Simulation summary

* orthorhombic Ga4Al3Sb2As5 (Imm2, #44): DFT-LDA (remark: doubtful: it includes the strain energy of another functional's geometry) energy of formation -0.3 eV/atom
* tetragonal Co2NiGa3 (P4/mmm, #123): DFT (PBEsol) density of states within about 0.2 eV of the Fermi level 0.537 states/eV per atom
* trigonal NbVSSe3 (P3m1, #156): DFT-LDA (remark: doubtful: it includes the strain energy of another functional's geometry) energy of formation -0.9 eV/atom
* trigonal Bi2SbTe3 (P-3m1, #164), uniaxial strain ε = -3% along [0001]: rev-vdW-DF2 energy relative to the unstrained cell 3.377 meV/atom, uniaxial stress, positive in tension -0.966 GPa